{"formula": "an O vacancy with added N near the interface of amorphous Al2O3 on amorphous In3GaZn2O8", "case": "2.6 Å into the amorphous In3GaZn2O8 from interface 1", "xc": "HISS", "remark": "one site in one model; a metastable level in HSE06; the same calculation in HSE06 missed its lab check", "+1/0 trap level above the valence band edge of amorphous In₃GaZn₂O₈ [eV]": 1.47}
{"formula": "hydrogen interstitial near the heterointerface of an amorphous HfO₂ film on amorphous In₃GaZn₂O₈", "case": "depth of 0.1 Å in amorphous HfO₂ from interface 2, 1 O neighbor(s) in charge state +1, 1 Hf and 1 In neighbor(s) in charge state -1", "xc": "TASK", "remark": "one site in one model; one charge is only metastable; the same calculation in HSE06 missed its lab check", "+1/0 trap level above the valence band edge of amorphous In₃GaZn₂O₈ [eV]": 4.80}